Calculated properties

With r2SCAN+rVV10, we obtain for C$_6$H$_6$CdN$_4$O$_4$ in No. 2 a distance between the nearest oxygen and hydrogen atoms of 0.97 angstrom, a distance between the nearest carbon and hydrogen atoms of 1.08 angstrom, a distance between nearest nitrogen atoms of 1.15 angstrom, a distance between the nearest carbon and oxygen atoms of 1.26 angstrom, a distance between the nearest oxygen and nitrogen atoms of 1.32 angstrom and a distance between nearest carbon atoms of 1.37 angstrom.
Calculations on K$_2$BaHg$_2$Se$_4$ in No. 12 with r2SCAN+rVV10 yield a distance between the nearest mercury and selenium atoms of 2.59 angstrom, a distance between the nearest barium and selenium atoms of 3.22 angstrom and a distance between the nearest potassium and selenium atoms of 3.36 angstrom.
With r2SCAN+U, we obtain for MgUF6 in Fm-3m a distance between the nearest magnesium and fluorine atoms of 1.98 angstrom and a distance between the nearest uranium and fluorine atoms of 2.19 angstrom.
With r2SCAN, we obtain for Y$_3$Sc$_4$Ir$_4$ in No. 71 a distance between the nearest scandium and iridium atoms of 2.63 angstrom and a distance between the nearest yttrium and iridium atoms of 3.01 angstrom.
Calculations on C19H16N4O in Cc with r2SCAN+rVV10 yield a distance between the nearest hydrogen and nitrogen atoms of 1.01 angstrom, a distance between the nearest carbon and hydrogen atoms of 1.08 angstrom, a distance between the nearest carbon and oxygen atoms of 1.25 angstrom, a distance between the nearest carbon and nitrogen atoms of 1.30 angstrom and a distance between nearest carbon atoms of 1.37 angstrom.
Calculations on YVF$_6$ in No. 225 with r2SCAN+U yield a distance between the nearest vanadium and fluorine atoms of 1.94 angstrom and a distance between the nearest yttrium and fluorine atoms of 2.17 angstrom.
Calculations on Cs4TlCa3F12 in Im-3m with r2SCAN yield a distance between the nearest calcium and fluorine atoms of 2.21 angstrom, a distance between the nearest thallium and fluorine atoms of 2.36 angstrom and a distance between the nearest cesium and fluorine atoms of 3.23 angstrom.
Calculations on Mg(VO)$_2$(PO$_4$)$_2$ in No. 12 with r2SCAN+U yield a distance between the nearest phosphorus and oxygen atoms of 1.50 angstrom, a distance between the nearest vanadium and oxygen atoms of 1.60 angstrom and a distance between the nearest magnesium and oxygen atoms of 2.03 angstrom.
With r2SCAN, we obtain for TlAg$_2$CaF$_8$ in No. 10 a distance between the nearest silver and fluorine atoms of 2.20 angstrom, a distance between the nearest thallium and fluorine atoms of 2.20 angstrom and a distance between the nearest calcium and fluorine atoms of 2.33 angstrom.
Calculations on Zr$_5$Pb$_3$P in No. 193 with r2SCAN yield a distance between the nearest zirconium and phosphorus atoms of 2.62 angstrom, a distance between nearest zirconium atoms of 3.02 angstrom and a distance between the nearest zirconium and lead atoms of 3.03 angstrom.
With r2SCAN, we obtain for Ru2ZnGe in P4/mmm a distance between the nearest ruthenium and germanium atoms of 2.59 angstrom and a distance between the nearest ruthenium and zinc atoms of 2.59 angstrom.
Calculations on NiRh$_2$Se$_4$ in No. 227 with r2SCAN yield a distance between the nearest nickel and selenium atoms of 2.29 angstrom and a distance between the nearest rhodium and selenium atoms of 2.49 angstrom.